DFT results

r2SCAN+rVV10 predicts that CsCr3Te5 (C2/m) has a density of states at the Fermi level with spin-orbit coupling of 0.21 per eV per atom.

r2SCAN predicts that Gd2ReB6 (Pbam) has a density of states at the Fermi level with spin-orbit coupling of 0.22 per eV per atom.

r2SCAN gives Pd9AuGa2 (P4/mmm) a density of states at the Fermi level with spin-orbit coupling of 0.70 per eV per atom.

r2SCAN+rVV10 gives BaAu2SbSe4 (I222) a density of states at the Fermi level with spin-orbit coupling of 0.66 per eV per atom.